Simulation summary

We ran SevenNet-l3i5 (machine-learned potential) on Mg3Y3RhPd2 [P-62m] (remark: without LO-TO splitting) and found that its maximum zone-center phonon frequency (no LO-TO splitting) is 239 cm^-1.

When AgCu2Al2 [P4/mbm] is calculated with EAM (force field) (remark: without LO-TO splitting), the maximum zone-center phonon frequency (no LO-TO splitting) is 319 cm^-1.

We ran GGA-PBEsol on RuPdGeSi [Pmn2_1] (remark: without LO-TO splitting) and found that its maximum zone-center phonon frequency (no LO-TO splitting) is 411 cm^-1.

When WMo2S3Te3 [Cm] is calculated with rVV10 (remark: without LO-TO splitting), the maximum zone-center phonon frequency (no LO-TO splitting) is 383 cm^-1.

When Zr3TaS8 [R-3m] is calculated with rVV10 (remark: without LO-TO splitting), the maximum zone-center phonon frequency (no LO-TO splitting) is 332 cm^-1.

We ran MACE-MPA-0 (machine-learned potential) on CrNi4 [I4/m] (remark: without LO-TO splitting) and found that its maximum zone-center phonon frequency (no LO-TO splitting) is 247 cm^-1.

We ran PET-MAD-S 1.6 (machine-learned potential) on Mg2Rh3In [P4/mmm] (remark: without LO-TO splitting) and found that its maximum zone-center phonon frequency (no LO-TO splitting) is 328 cm^-1.

We ran MACE-MPA-0 (machine-learned potential) on TaTi2SiC4 [P3m1] (remark: without LO-TO splitting) and found that its maximum zone-center phonon frequency (no LO-TO splitting) is 594 cm^-1.

When YIrPtSi2 [P4/nmm] is calculated with PET-MAD-S 1.6 (machine-learned potential) (remark: without LO-TO splitting), the maximum zone-center phonon frequency (no LO-TO splitting) is 417 cm^-1.

We ran MEAM (force field) on MnFe2CoNi2 [P4/mmm] (remark: without LO-TO splitting) and found that its maximum zone-center phonon frequency (no LO-TO splitting) is 270 cm^-1.

When SrAu2SnSe4 [I222] is calculated with r²SCAN (remark: without LO-TO splitting), the maximum zone-center phonon frequency (no LO-TO splitting) is 233 cm^-1.

When RuPt2Au [R-3m] is calculated with PET-OMAD-S (machine-learned potential) (remark: without LO-TO splitting), the maximum zone-center phonon frequency (no LO-TO splitting) is 213 cm^-1.

When Ba2Cu2O3 [C2/m] is calculated with GGA-PBEsol (remark: without LO-TO splitting), the maximum zone-center phonon frequency (no LO-TO splitting) is 769 cm^-1.

We ran GGA-PBEsol on YNbO4 [P2/c] (remark: without LO-TO splitting) and found that its maximum zone-center phonon frequency (no LO-TO splitting) is 797 cm^-1. Measurements on YNbO4 (M fergusonite (monoclinic), C2/c) find a highest zone-centre phonon of 832 cm⁻¹ (Raman-active modes only, Raman spectroscopy).

We ran DFT-LDA on CaPdCuGa2 [I-4m2] (remark: without LO-TO splitting) and found that its maximum zone-center phonon frequency (no LO-TO splitting) is 236 cm^-1.

We ran PET-OMat-S (machine-learned potential) on YTi2Al4 [I4/mmm] (remark: without LO-TO splitting) and found that its maximum zone-center phonon frequency (no LO-TO splitting) is 330 cm^-1.

We ran MACE-MPA-0 (machine-learned potential) on Cs4RuO4 [C2/m] (remark: without LO-TO splitting) and found that its maximum zone-center phonon frequency (no LO-TO splitting) is 593 cm^-1.

We ran rVV10 on W3S4Te2 [Cm] (remark: without LO-TO splitting) and found that its maximum zone-center phonon frequency (no LO-TO splitting) is 386 cm^-1.

When Pd3Se2 [Cmcm] is calculated with GGA-PBEsol (remark: without LO-TO splitting), the maximum zone-center phonon frequency (no LO-TO splitting) is 211 cm^-1.

We ran GGA-PBEsol on Y8Al [I4/mmm] (remark: without LO-TO splitting) and found that its maximum zone-center phonon frequency (no LO-TO splitting) is 184 cm^-1.

When Ru2CuAl3 [P4/nmm] is calculated with SevenNet-l3i5 (machine-learned potential) (remark: without LO-TO splitting), the maximum zone-center phonon frequency (no LO-TO splitting) is 356 cm^-1.

When ScZrIrAg [F-43m] is calculated with GGA-PBEsol (remark: without LO-TO splitting), the maximum zone-center phonon frequency (no LO-TO splitting) is 230 cm^-1.

We ran PET-MAD-S 1.6 (machine-learned potential) on Au2Cu3 [R-3m] (remark: without LO-TO splitting) and found that its maximum zone-center phonon frequency (no LO-TO splitting) is 283 cm^-1.

When Ti7Nb3 [C2/m] is calculated with GGA-PBEsol (remark: without LO-TO splitting), the maximum zone-center phonon frequency (no LO-TO splitting) is 248 cm^-1.

We ran GGA-PBEsol on IrNiO4 [P2/c] (remark: doubtful; without LO-TO splitting) and found that its maximum zone-center phonon frequency (no LO-TO splitting) is 692 cm^-1.

We ran GGA-PBEsol on IrBiP [P21/c] (remark: without LO-TO splitting) and found that its maximum zone-center phonon frequency (no LO-TO splitting) is 463 cm^-1.

When MgHg3S3Se [R3m] is calculated with PET-MAD-S 1.6 (machine-learned potential) (remark: without LO-TO splitting), the maximum zone-center phonon frequency (no LO-TO splitting) is 349 cm^-1.

We ran GGA-PBEsol on Rb2MnI6 [Fm-3m] (remark: without LO-TO splitting) and found that its maximum zone-center phonon frequency (no LO-TO splitting) is 211 cm^-1.

We ran r²SCAN on Mn2TiS4 [Cm] (remark: doubtful; without LO-TO splitting) and found that its maximum zone-center phonon frequency (no LO-TO splitting) is 343 cm^-1.

We ran GGA-PBEsol on MgZr2Pt [P4mm] (remark: without LO-TO splitting) and found that its maximum zone-center phonon frequency (no LO-TO splitting) is 285 cm^-1.

We ran PET-OMat-S (machine-learned potential) on NbRu2NiAl2 [Amm2] (remark: without LO-TO splitting) and found that its maximum zone-center phonon frequency (no LO-TO splitting) is 352 cm^-1.

When Nb8Ge [Fmmm] is calculated with PET-OMat-S (machine-learned potential) (remark: without LO-TO splitting), the maximum zone-center phonon frequency (no LO-TO splitting) is 207 cm^-1.